Simulation summary

Q: What does r2SCAN+rVV10 give for NO on Ir(111) precovered with 0.25 ML O in fcc sites, (2×2) cell (molecularly adsorbed at 0.98 per nm²)?
A: The shortest bond from adsorbate N to surface Ir is 1.75 Å and the largest change in N-O bond length on adsorption is 0.000 Å.